Task: estimate the HSE06 (partly with r²SCAN force constants) + T-matrix and Boltzmann transport result for Sb on Ga's site in β-Ga2O3 (C2/m) (octahedral Ga site, neutral, 1e20 defects/cm³) (remark: the same calculation in r2SCAN missed its lab check; the longest shear waves are probably too slow).
Answer: average phonon-defect scattering rate at 1 THz due to force-constant changes only 0.41 ns⁻¹

Task: estimate the HSE06 (partly with r²SCAN force constants) + T-matrix and Boltzmann transport result for Ga on Al's site in alpha-Al2O3 (R-3c) (charge -2, Ga relaxed off the site, no free-carrier scattering, 1e20 defects/cm³) (remark: the same calculation in r2SCAN missed its lab check on dopants that give free carriers; the defect's scattering is probably a little low).
Answer: average phonon-defect scattering rate at 2 THz due to force-constant changes only 1.4 ns⁻¹, average phonon-defect scattering rate at 3 THz due to force-constant changes only 7.0 ns⁻¹, average phonon-defect scattering rate at 4 THz due to force-constant changes only 27 ns⁻¹, average phonon-defect scattering rate at 6 THz due to force-constant changes only 210 ns⁻¹, average phonon-defect scattering rate at 8 THz due to force-constant changes only 210 ns⁻¹ and average phonon-defect scattering rate at 12 THz due to force-constant changes only 250 ns⁻¹

Task: estimate the PBEsol (partly with r²SCAN force constants) + T-matrix and Boltzmann transport result for the Ni_Si defect in 3C-SiC (charge -1, 3 unpaired electrons, no free-carrier scattering, 1e20 defects/cm³) (remark: the same calculation in r2SCAN missed its lab check on dopants that give free carriers; the defect's scattering is probably a little low; leaves out scattering by the defect's spin or reorientation; from a small supercell, whose images affect the defect strongly).
Answer: average phonon-defect scattering rate at 2 THz due to force-constant changes only 0.053 ns⁻¹, average phonon-defect scattering rate at 3 THz due to force-constant changes only 0.29 ns⁻¹, average phonon-defect scattering rate at 4 THz due to force-constant changes only 1.0 ns⁻¹, average phonon-defect scattering rate at 6 THz due to force-constant changes only 10 ns⁻¹, average phonon-defect scattering rate at 8 THz due to force-constant changes only 99 ns⁻¹ and average phonon-defect scattering rate at 12 THz due to force-constant changes only 79 ns⁻¹

Q: What does HSE06 (partly with r²SCAN force constants) + T-matrix and Boltzmann transport give for the Ga_B defect in cubic BN (neutral, 1e20 defects/cm³) (remark: the same calculation in r2SCAN missed its lab check)?
A: The average phonon-defect scattering rate at 3 THz due to force-constant changes only is 0.041 ns⁻¹, the average phonon-defect scattering rate at 4 THz due to force-constant changes only is 0.13 ns⁻¹, the average phonon-defect scattering rate at 6 THz due to force-constant changes only is 0.81 ns⁻¹, the average phonon-defect scattering rate at 8 THz due to force-constant changes only is 3.5 ns⁻¹, the average phonon-defect scattering rate at 12 THz due to force-constant changes only is 45 ns⁻¹ and the average phonon-defect scattering rate at 16 THz due to force-constant changes only is 100 ns⁻¹.

Task: estimate the HSE06 (partly with r²SCAN force constants) + T-matrix and Boltzmann transport result for Ce on Mg's site in MgO (Fm-3m) (charge +2, no free-carrier scattering, 1e20 defects/cm³) (remark: the same calculation in r2SCAN missed its lab check on dopants that give free carriers; the defect's scattering is probably a little low).
Answer: average phonon-defect scattering rate at 2 THz due to force-constant changes only 0.37 ns⁻¹, average phonon-defect scattering rate at 3 THz due to force-constant changes only 2.2 ns⁻¹, average phonon-defect scattering rate at 4 THz due to force-constant changes only 7.3 ns⁻¹, average phonon-defect scattering rate at 6 THz due to force-constant changes only 50 ns⁻¹, average phonon-defect scattering rate at 8 THz due to force-constant changes only 150 ns⁻¹ and average phonon-defect scattering rate at 12 THz due to force-constant changes only 230 ns⁻¹

Task: estimate the PBEsol (partly with r²SCAN force constants) + T-matrix and Boltzmann transport result for B substituting for Zn in GaInO4Zn (R3m) (ordered cell, defect charge +1, defect density 1e20 cm⁻³, scattering by free carriers not included) (remark: the same calculation in r2SCAN missed its lab check on dopants that give free carriers; the defect's scattering is probably a little low; the real, disordered material conducts heat much less well).
Answer: average phonon-defect scattering rate at 0.5 THz due to force-constant changes only 0.027 ns⁻¹, average phonon-defect scattering rate at 1 THz due to force-constant changes only 0.52 ns⁻¹, average phonon-defect scattering rate at 1.5 THz due to force-constant changes only 4.1 ns⁻¹, average phonon-defect scattering rate at 2 THz due to force-constant changes only 46 ns⁻¹, average phonon-defect scattering rate at 3 THz due to force-constant changes only 65 ns⁻¹ and average phonon-defect scattering rate at 4 THz due to force-constant changes only 93 ns⁻¹

Task: estimate the r²SCAN + T-matrix and Boltzmann transport result for interstitial Ta in cubic BAs (F-43m) (charge +1, no free-carrier scattering, 1e20 defects/cm³) (remark: this method missed its lab check on dopants that give free carriers).
Answer: average phonon-defect scattering rate at 1.5 THz due to force-constant changes only 6.2 ns⁻¹, average phonon-defect scattering rate at 2 THz due to force-constant changes only 30 ns⁻¹, average phonon-defect scattering rate at 3 THz due to force-constant changes only 140 ns⁻¹, average phonon-defect scattering rate at 4 THz due to force-constant changes only 180 ns⁻¹, average phonon-defect scattering rate at 6 THz due to force-constant changes only 130 ns⁻¹ and average phonon-defect scattering rate at 8 THz due to force-constant changes only 110 ns⁻¹

Task: estimate the PBEsol (partly with r²SCAN force constants) + T-matrix and Boltzmann transport result for N on C's site in C (Fd-3m) (charge +1, no free-carrier scattering, 1e20 defects/cm³) (remark: the same calculation in r2SCAN missed its lab check on dopants that give free carriers).
Answer: average phonon-defect scattering rate at 4 THz due to force-constant changes only 0.0047 ns⁻¹, average phonon-defect scattering rate at 6 THz due to force-constant changes only 0.025 ns⁻¹, average phonon-defect scattering rate at 8 THz due to force-constant changes only 0.085 ns⁻¹, average phonon-defect scattering rate at 12 THz due to force-constant changes only 0.47 ns⁻¹, average phonon-defect scattering rate at 16 THz due to force-constant changes only 2.3 ns⁻¹ and average phonon-defect scattering rate at 24 THz due to force-constant changes only 11 ns⁻¹

Task: estimate the PBEsol (partly with r²SCAN force constants) + T-matrix and Boltzmann transport result for the Mg_In defect in InP (indium phosphide) (charge -1, no free-carrier scattering, 1e20 defects/cm³) (remark: the same calculation in r2SCAN missed its lab check on dopants that give free carriers; the defect's scattering is probably a little low; the change in the bonds probably reaches beyond the atoms calculated).
Answer: average phonon-defect scattering rate at 0.5 THz due to force-constant changes only 0.022 ns⁻¹, average phonon-defect scattering rate at 1 THz due to force-constant changes only 0.57 ns⁻¹, average phonon-defect scattering rate at 1.5 THz due to force-constant changes only 7.5 ns⁻¹, average phonon-defect scattering rate at 2 THz due to force-constant changes only 16 ns⁻¹ and average phonon-defect scattering rate at 3 THz due to force-constant changes only 1.6 ns⁻¹

Task: estimate the PBEsol (partly with r²SCAN force constants) + T-matrix and Boltzmann transport result for the N_Si defect in Si (charge -1, N relaxed off the site, no free-carrier scattering, 1e20 defects/cm³) (remark: the same calculation in r2SCAN missed its lab check on dopants that give free carriers; from a small supercell, whose images affect the defect strongly; sensitive to a small gap between the defect's levels).
Answer: average phonon-defect scattering rate at 1 THz due to force-constant changes only 0.95 ns⁻¹, average phonon-defect scattering rate at 1.5 THz due to force-constant changes only 7.8 ns⁻¹, average phonon-defect scattering rate at 2 THz due to force-constant changes only 69 ns⁻¹, average phonon-defect scattering rate at 3 THz due to force-constant changes only 130 ns⁻¹, average phonon-defect scattering rate at 4 THz due to force-constant changes only 100 ns⁻¹ and average phonon-defect scattering rate at 6 THz due to force-constant changes only 150 ns⁻¹

Q: What does r²SCAN + T-matrix and Boltzmann transport give for the C_Al defect in AlN (aluminum nitride) (charge -1, C relaxed off the site, no free-carrier scattering, 1e20 defects/cm³) (remark: this method missed its lab check on dopants that give free carriers; the defect's scattering is probably a little low)?
A: The average phonon-defect scattering rate at 2 THz due to force-constant changes only is 0.36 ns⁻¹, the average phonon-defect scattering rate at 3 THz due to force-constant changes only is 2.1 ns⁻¹, the average phonon-defect scattering rate at 4 THz due to force-constant changes only is 8.1 ns⁻¹, the average phonon-defect scattering rate at 6 THz due to force-constant changes only is 110 ns⁻¹, the average phonon-defect scattering rate at 8 THz due to force-constant changes only is 130 ns⁻¹ and the average phonon-defect scattering rate at 12 THz due to force-constant changes only is 130 ns⁻¹.

Q: What does PBEsol (partly with r²SCAN force constants) + T-matrix and Boltzmann transport give for the Sb_P defect in GaP (gallium phosphide) (neutral, 1e20 defects/cm³) (remark: the same calculation in r2SCAN missed its lab check)?
A: The average phonon-defect scattering rate at 0.5 THz due to force-constant changes only is 0.0016 ns⁻¹, the average phonon-defect scattering rate at 1 THz due to force-constant changes only is 0.031 ns⁻¹, the average phonon-defect scattering rate at 1.5 THz due to force-constant changes only is 0.27 ns⁻¹, the average phonon-defect scattering rate at 2 THz due to force-constant changes only is 2.4 ns⁻¹ and the average phonon-defect scattering rate at 3 THz due to force-constant changes only is 30 ns⁻¹.

Task: estimate the r²SCAN + T-matrix and Boltzmann transport result for the Mo_Zn defect in ZnO (zinc oxide) (charge +4, no free-carrier scattering, 1e20 defects/cm³) (remark: this method missed its lab check on dopants that give free carriers; the defect's scattering is probably a little low; the change in the bonds probably reaches beyond the atoms calculated; the longest shear waves are probably too slow; rough, as a distortion around the defect is nearly unstable).
Answer: average phonon-defect scattering rate at 0.5 THz due to force-constant changes only 0.76 ns⁻¹ and average phonon-defect scattering rate at 1 THz due to force-constant changes only 7.4 ns⁻¹

Task: estimate the HSE06 (partly with r²SCAN force constants) + T-matrix and Boltzmann transport result for Be on Ge's site in zinc-blende GeSi (F-43m) (ordered model, charge -2, no free-carrier scattering, 1e20 defects/cm³) (remark: the same calculation in r2SCAN missed its lab check on dopants that give free carriers; from a small supercell, whose images affect the defect strongly; the real, disordered material conducts heat much less well).
Answer: average phonon-defect scattering rate at 0.5 THz due to force-constant changes only 0.0027 ns⁻¹, average phonon-defect scattering rate at 1 THz due to force-constant changes only 0.044 ns⁻¹, average phonon-defect scattering rate at 1.5 THz due to force-constant changes only 0.23 ns⁻¹, average phonon-defect scattering rate at 2 THz due to force-constant changes only 0.90 ns⁻¹, average phonon-defect scattering rate at 3 THz due to force-constant changes only 9.1 ns⁻¹ and average phonon-defect scattering rate at 4 THz due to force-constant changes only 9.4 ns⁻¹

Task: estimate the PBEsol (partly with r²SCAN force constants) + T-matrix and Boltzmann transport result for the Ni_i defect in GaAs (gallium arsenide) (neutral, 1e20 defects/cm³) (remark: the same calculation in r2SCAN missed its lab check; rough, as an atom is too loosely held to be harmonic).
Answer: average phonon-defect scattering rate at 0.5 THz due to force-constant changes only 0.015 ns⁻¹, average phonon-defect scattering rate at 1 THz due to force-constant changes only 0.41 ns⁻¹, average phonon-defect scattering rate at 1.5 THz due to force-constant changes only 17 ns⁻¹, average phonon-defect scattering rate at 2 THz due to force-constant changes only 56 ns⁻¹, average phonon-defect scattering rate at 3 THz due to force-constant changes only 52 ns⁻¹ and average phonon-defect scattering rate at 4 THz due to force-constant changes only 59 ns⁻¹

Q: What does HSE06 (partly with r²SCAN force constants) + T-matrix and Boltzmann transport give for the Zr_Ge defect in Ge (neutral, Zr relaxed off the site, 1e20 defects/cm³) (remark: the same calculation in r2SCAN missed its lab check; from a small supercell, whose images affect the defect strongly)?
A: The average phonon-defect scattering rate at 0.5 THz due to force-constant changes only is 0.13 ns⁻¹, the average phonon-defect scattering rate at 1 THz due to force-constant changes only is 2.8 ns⁻¹, the average phonon-defect scattering rate at 1.5 THz due to force-constant changes only is 33 ns⁻¹, the average phonon-defect scattering rate at 2 THz due to force-constant changes only is 130 ns⁻¹, the average phonon-defect scattering rate at 3 THz due to force-constant changes only is 72 ns⁻¹ and the average phonon-defect scattering rate at 4 THz due to force-constant changes only is 40 ns⁻¹.

Q: What does r²SCAN + T-matrix and Boltzmann transport give for As on Al's site in AlSb (F-43m) (neutral, 1e20 defects/cm³) (remark: this method missed its lab check)?
A: The average phonon-defect scattering rate at 0.5 THz due to force-constant changes only is 0.31 ns⁻¹, the average phonon-defect scattering rate at 1 THz due to force-constant changes only is 8.8 ns⁻¹, the average phonon-defect scattering rate at 1.5 THz due to force-constant changes only is 150 ns⁻¹, the average phonon-defect scattering rate at 2 THz due to force-constant changes only is 67 ns⁻¹ and the average phonon-defect scattering rate at 3 THz due to force-constant changes only is 43 ns⁻¹.

Task: estimate the HSE06 (partly with r²SCAN force constants) + T-matrix and Boltzmann transport result for the Sb_Al defect in AlAs (aluminum arsenide) (neutral, 1e20 defects/cm³) (remark: the same calculation in r2SCAN missed its lab check; from a small supercell, whose images affect the defect strongly; the force constants are rough).
Answer: average phonon-defect scattering rate at 0.5 THz due to force-constant changes only 0.35 ns⁻¹, average phonon-defect scattering rate at 1 THz due to force-constant changes only 11 ns⁻¹, average phonon-defect scattering rate at 1.5 THz due to force-constant changes only 410 ns⁻¹, average phonon-defect scattering rate at 2 THz due to force-constant changes only 98 ns⁻¹, average phonon-defect scattering rate at 3 THz due to force-constant changes only 70 ns⁻¹ and average phonon-defect scattering rate at 4 THz due to force-constant changes only 57 ns⁻¹

Task: estimate the HSE06 (partly with r²SCAN force constants) + T-matrix and Boltzmann transport result for the Be_Hf defect in monoclinic HfO2 (P21/c, monoclinic) (charge -2, Be relaxed off the site, like an interstitial beside a vacancy, no free-carrier scattering, 1e20 defects/cm³) (remark: the same calculation in r2SCAN missed its lab check on dopants that give free carriers; the defect's scattering is probably a little low; the host's anharmonic force constants fit less well than usual).
Answer: average phonon-defect scattering rate at 1.5 THz due to force-constant changes only 21 ns⁻¹, average phonon-defect scattering rate at 2 THz due to force-constant changes only 130 ns⁻¹, average phonon-defect scattering rate at 3 THz due to force-constant changes only 93 ns⁻¹, average phonon-defect scattering rate at 4 THz due to force-constant changes only 80 ns⁻¹, average phonon-defect scattering rate at 6 THz due to force-constant changes only 94 ns⁻¹ and average phonon-defect scattering rate at 8 THz due to force-constant changes only 99 ns⁻¹

Q: What does PBEsol (partly with r²SCAN force constants) + T-matrix and Boltzmann transport give for Nb on Ga's site in wurtzite GaN (P63mc) (charge +2, no free-carrier scattering, 1e20 defects/cm³) (remark: the same calculation in r2SCAN missed its lab check on dopants that give free carriers; the defect's scattering is probably a little low; from a small supercell, whose images affect the defect strongly)?
A: The average phonon-defect scattering rate at 1 THz due to force-constant changes only is 0.060 ns⁻¹, the average phonon-defect scattering rate at 1.5 THz due to force-constant changes only is 0.30 ns⁻¹, the average phonon-defect scattering rate at 2 THz due to force-constant changes only is 0.95 ns⁻¹, the average phonon-defect scattering rate at 3 THz due to force-constant changes only is 4.5 ns⁻¹, the average phonon-defect scattering rate at 4 THz due to force-constant changes only is 18 ns⁻¹ and the average phonon-defect scattering rate at 6 THz due to force-constant changes only is 34 ns⁻¹.

Q: What does HSE06 (partly with r²SCAN force constants) + T-matrix and Boltzmann transport give for the Cu_i defect in c-In2O3 (charge +1, no free-carrier scattering, 1e20 defects/cm³) (remark: the same calculation in r2SCAN missed its lab check on dopants that give free carriers; the defect's scattering is probably a little low)?
A: The average phonon-defect scattering rate at 0.5 THz due to force-constant changes only is 0.35 ns⁻¹, the average phonon-defect scattering rate at 1 THz due to force-constant changes only is 8.0 ns⁻¹, the average phonon-defect scattering rate at 1.5 THz due to force-constant changes only is 77 ns⁻¹, the average phonon-defect scattering rate at 2 THz due to force-constant changes only is 200 ns⁻¹, the average phonon-defect scattering rate at 3 THz due to force-constant changes only is 99 ns⁻¹ and the average phonon-defect scattering rate at 4 THz due to force-constant changes only is 72 ns⁻¹.

Q: What does PBEsol (partly with r²SCAN force constants) + T-matrix and Boltzmann transport give for the W_Al defect in zinc-blende AlP (F-43m, cubic) (charge +1, 2 unpaired electrons, no free-carrier scattering, 1e20 defects/cm³) (remark: the same calculation in r2SCAN missed its lab check on dopants that give free carriers; the defect's scattering is probably a little low; leaves out scattering by the defect's spin or reorientation)?
A: The average phonon-defect scattering rate at 1 THz due to force-constant changes only is 0.058 ns⁻¹, the average phonon-defect scattering rate at 1.5 THz due to force-constant changes only is 0.35 ns⁻¹, the average phonon-defect scattering rate at 2 THz due to force-constant changes only is 1.4 ns⁻¹, the average phonon-defect scattering rate at 3 THz due to force-constant changes only is 17 ns⁻¹, the average phonon-defect scattering rate at 4 THz due to force-constant changes only is 40 ns⁻¹ and the average phonon-defect scattering rate at 6 THz due to force-constant changes only is 42 ns⁻¹.

Q: What does r²SCAN + T-matrix and Boltzmann transport give for C on P's site in zinc-blende BP (F-43m) (charge -1, no free-carrier scattering, 1e20 defects/cm³) (remark: this method missed its lab check on dopants that give free carriers)?
A: The average phonon-defect scattering rate at 1.5 THz due to force-constant changes only is 0.0011 ns⁻¹, the average phonon-defect scattering rate at 2 THz due to force-constant changes only is 0.0041 ns⁻¹, the average phonon-defect scattering rate at 3 THz due to force-constant changes only is 0.033 ns⁻¹, the average phonon-defect scattering rate at 4 THz due to force-constant changes only is 0.16 ns⁻¹, the average phonon-defect scattering rate at 6 THz due to force-constant changes only is 1.5 ns⁻¹ and the average phonon-defect scattering rate at 8 THz due to force-constant changes only is 7.0 ns⁻¹.

Q: What does HSE06 (partly with r²SCAN force constants) + T-matrix and Boltzmann transport give for the Hf_Ge defect in rutile GeO2 (P42/mnm, tetragonal) (neutral, 1e20 defects/cm³) (remark: the same calculation in r2SCAN missed its lab check)?
A: The average phonon-defect scattering rate at 1.5 THz due to force-constant changes only is 0.22 ns⁻¹, the average phonon-defect scattering rate at 2 THz due to force-constant changes only is 0.77 ns⁻¹, the average phonon-defect scattering rate at 3 THz due to force-constant changes only is 97 ns⁻¹, the average phonon-defect scattering rate at 4 THz due to force-constant changes only is 30 ns⁻¹, the average phonon-defect scattering rate at 6 THz due to force-constant changes only is 51 ns⁻¹ and the average phonon-defect scattering rate at 8 THz due to force-constant changes only is 56 ns⁻¹.

Task: estimate the r²SCAN + T-matrix and Boltzmann transport result for the F_i defect in InAs (indium arsenide) (charge -1, no free-carrier scattering, 1e20 defects/cm³) (remark: this method missed its lab check on dopants that give free carriers; the defect's scattering is probably a little low; the host's gap nearly or wholly closes in this functional).
Answer: average phonon-defect scattering rate at 0.5 THz due to force-constant changes only 0.070 ns⁻¹, average phonon-defect scattering rate at 1 THz due to force-constant changes only 2.5 ns⁻¹, average phonon-defect scattering rate at 1.5 THz due to force-constant changes only 48 ns⁻¹ and average phonon-defect scattering rate at 2 THz due to force-constant changes only 25 ns⁻¹

Task: estimate the HSE06 (partly with r²SCAN force constants) + T-matrix and Boltzmann transport result for In on Ga's site in zinc-blende GaSb (F-43m) (neutral, 1e20 defects/cm³) (remark: the same calculation in r2SCAN missed its lab check).
Answer: average phonon-defect scattering rate at 0.5 THz due to force-constant changes only 0.0062 ns⁻¹, average phonon-defect scattering rate at 1 THz due to force-constant changes only 0.16 ns⁻¹, average phonon-defect scattering rate at 1.5 THz due to force-constant changes only 6.9 ns⁻¹, average phonon-defect scattering rate at 2 THz due to force-constant changes only 16 ns⁻¹ and average phonon-defect scattering rate at 3 THz due to force-constant changes only 1.1 ns⁻¹